Computed values

| compound | space group | case | functional | result | experiment |
|---|---|---|---|---|---|
| Ca3Sb2 | P-3m1 | - | r2SCANh | formation energy -1.2 eV per atom | formation enthalpy -728 kJ/mol (hexagonal, 298 K) |
| ScGa2RhO6 | P-1, no. 2 | (10-1) surface plane | r²SCAN | ionization energy 6.1 eV | - |